Q: What does r²SCAN give for the (101) surface of W2Si (P42/mnm)?
A: The surface energy is 2.28 J/m2.

Task: estimate the r²SCAN result for a (10-11)-oriented SrLiP surface (P63/mmc, no. 194).
Answer: surface energy 0.75 J/m2

Q: What does r²SCAN+rVV10 give for a (100)-oriented ZrScTe4 surface (P2/m, no. 10)?
A: The surface energy is 0.20 J/m2.

Task: estimate the r²SCAN result for the (001) surface of Ba2Nb5O9 (P4/mmm).
Answer: surface energy 1.11 J/m2

Q: What does r²SCAN give for the (221) surface of GdAl3 (Pm-3m)?
A: The surface energy is 1.14 J/m2.

Task: estimate the r²SCAN result for a (100)-oriented Ga6Rh6Sr5 surface (Im-3m, no. 229).
Answer: surface energy 0.98 J/m2

Q: What does r²SCAN+rVV10 give for a (0001)-oriented GaSeBr surface (R3m, no. 160)?
A: The surface energy is 0.15 J/m2.

Q: What does r²SCAN give for a (001)-oriented ordered Mg0.5Cd0.5Se surface (P-4m2, no. 115)?
A: The surface energy is 0.53 J/m2.

Task: estimate the r²SCAN result for a (110)-oriented Zn3Hg3Se4S2 surface (I-42d, no. 122).
Answer: surface energy 0.31 J/m2

Q: What does r²SCAN give for a (001)-oriented Ir2FeMg2 surface (C2/m, no. 12)?
A: The surface energy is 1.09 J/m2.

Task: estimate the r²SCAN result for a (210)-oriented BeCu3Mg2 surface (P4332, no. 212).
Answer: surface energy 1.58 J/m2

Task: estimate the r²SCAN result for a (21-30)-oriented Ni4CaB surface (P6/mmm, no. 191) (ISPIN = 1).
Answer: surface energy 2.01 J/m2

Task: estimate the r²SCAN result for a (10-3)-oriented Ca5Si2O10 surface (P21/c, no. 14).
Answer: surface energy 0.99 J/m2

Task: estimate the r²SCAN result for a (111)-oriented Pt3Ir6Ti7N3 surface (Pm-3m, no. 221).
Answer: surface energy 2.13 J/m2

Task: estimate the r²SCAN result for the (11-1) surface of NaAgAu2Hf2O6 (C2/m).
Answer: surface energy 0.90 J/m2

Q: What does r²SCAN give for the (001) surface of Ta3Ir12Ge2 (Amm2)?
A: The surface energy is 1.77 J/m2.